First-principles data

DD-PBE0 on HSE06 geometries run on diamond cubic Si (Fd-3m), interstitial Hf, charge +1, spin 3/2, about Td symmetry, nucleus: Si with 4 Si at 2.35 to 2.36 Å, 5.96 Å from the atom with the most spin, mean of 12 alike finished: ∫(ρ↑ − ρ↓) dV over the atom's Voronoi cell = 0.008 electrons
r2SCAN+rVV10 run on pseudomorphic Pt on clean Ta-terminated θ-TaN(0001), 1 ML (remark: the slab's magnetism may be an artefact) finished: electron work function = 4.36 eV, d_min between first-ML atoms and substrate Ta = 2.68 Å, QTAIM (Bader) charge per atom of the first layer = -0.62 e, size of the outermost atomic layer's Hirshfeld spin moment, per atom = 0.00 μB, d-band centre of the outermost atomic layer, referenced to the Fermi energy = -3.09 eV
r²SCAN run on amorphous InGaZnO4 of low density (4.75 g/cm³), O atom (bonded to 1 In and 2 Ga; 3.47 Å from the defect) at interstitial H (charge +1; as a hydroxyl; nearest metals Ga at 2.6 Å, In at 2.8 Å, Ga at 2.9 Å, Zn at 3.0 Å and Zn at 3.4 Å) (remark: such values missed their lab check; a learned potential made the glass) finished: ¹⁷O quadrupole coupling C_Q (eQV_zz/h) = 5.66 MHz, quadrupolar asymmetry parameter ηQ = 0.55
PBE0-D3(BJ) run on the gas-phase reaction SnEt4 + HF → SnEt3F + C2H6 finished: imaginary frequency of the transition state (absolute value) = 1016 cm^-1, F-H distance of the breaking bond at the TS = 1.221 Å, Sn-C distance of the breaking bond at the TS = 2.463 Å, dTS(C-H), forming bond = 1.332 Å, dTS(Sn-F), forming bond = 2.364 Å
r2SCAN+rVV10 run on amorphous TiO2 with 4.1 OH per 100 Å² of surface, HfCl4 adsorbed on a full inhibitor layer of (dimethylamino)trimethylsilane (bound by SiMe3(NMe2) + H* → SiC3H9* + C2H7N; 3.4 per nm²), cell footprint 1.46 nm² (remark: it binds more strongly between the inhibitors; one patch of a glass that a learned potential made) finished: d_min(Cl_molecule–H_inhibitor) = 2.83 Å, z(Hf, precursor) − z(top heavy atom, undisturbed layer) = 1.0 Å, Bader charge of the adsorbate = 0.00 e
rev-vdW-DF2 run on Mo((CH3)3CN)2(CH3NCH2)(N(CH3)2) adsorbed on Si-terminated Mo3Si(110) finished: q_Bader(ads) = -1.57 e, work function change upon adsorption at one adsorbate per 2.03 nm² = -0.67 eV, highest harmonic wavenumber of the adsorbate = 3087 cm^-1
r2SCAN on r2SCAN+rVV10 geometries run on adsorbate-free (111) surface of CoSi2 with Si/Co/Si as its top three atomic layers, intact adsorbed BuSH, coverage 0.91 × 10¹⁴ cm⁻² finished: work function (WF) of the surface with the adsorbed species = 4.37 eV
r²SCAN run on GaN:O (P6₃mc) with [O] = 6.1×10²⁰ cm⁻³ (1.39% of N sites), without spin-orbit coupling, periodic arrangement of neutral dopant atoms, undoped bulk r2SCAN cell dimensions (remark: not checked against measurements) finished: Fermi level relative to the conduction band minimum in the rigid-band model of the undoped host with the same number of electrons = 0.968 eV, density of states at the Fermi energy for a rigid-band model of the pristine host with equal electron density = 1.3e+21 per eV per cm³
HSE06-D3//r2SCAN+rVV10 run on CoCp(CO)2 adsorbed on fluorinated monoclinic HfO2(-111), with 18.3 F per nm², non-dissociative adsorption, θ = 0.76 nm⁻² (remark: not checked against measurements; the surface is metastable, as it has a lower form; a bond of the surface opens) finished: Ead (negative values indicate attraction to the surface) = -0.96 eV
HSE06//r2SCAN+rVV10 run on OH-terminated a-SiO2 (rearranged) after substitution of Cl for 0.7 OH per nm², simulation cell with a 1.45 nm² cross-section parallel to the surface (remark: one patch of a glass that a learned potential made) finished: valence band edge of the top half of the slab, referenced to the vacuum level = -9.01 eV, conduction band minimum of the slab's upper half relative to vacuum = -1.53 eV
LAK on r2SCAN geometries run on amorphous oxide with a metal composition of In:Ga:Zn = 4:1:1, O atom (bonded to 1 In, 1 Ga and 1 Zn; to 2 In, 1 Ga and 1 Zn without the defect; 3.11 Å from the defect) at an O vacancy holding one H (charge +1; as H on metal; the missing O was bonded to 2 In, 1 Ga and 1 Zn; nearest metals In at 2.1 Å, Ga at 2.1 Å, In at 2.2 Å, Zn at 2.4 Å and Zn at 3.4 Å) (remark: such values missed their lab check; a learned potential made the glass) finished: ¹⁷O quadrupole coupling C_Q (eQV_zz/h) = 3.28 MHz
r2SCAN+rVV10 run on amorphous Al2O3 with 7.2 OH per 100 Å² of surface, reaction O-H* + RuCp2 → O-Ru(C5H5)* + CpH (RuCp2 = bis(cyclopentadienyl)ruthenium), cell footprint 1.11 nm² (remark: one patch of a glass that a learned potential made; the slab has a lower form) finished: length of the Ru-O bond created by the reaction, measured in the product = 2.07 Å